PBEsol gives Fe2TiO5 [Cmcm] (+3% biaxial strain in the (100) plane, other dimensions held) a maximum spin magnetic moment on a single atom of 3.869 μB, an E(ε) − E(0) of 20.18 meV/atom and a half-trace of the in-plane stress tensor (compression negative) of 9.278 GPa.

PW91 predicts that FeIn4MnO8 [No. 216] (remark: not the ground state) has a maximum spin magnetic moment on a single atom of 4.575 μB.

PBEsol predicts that CoFe7Ni5Pd [No. 99] has a maximum spin magnetic moment on a single atom of 2.656 μB.

r²SCAN gives double perovskite CoLa2O6Ru a maximum spin magnetic moment on a single atom of 2.580 μB.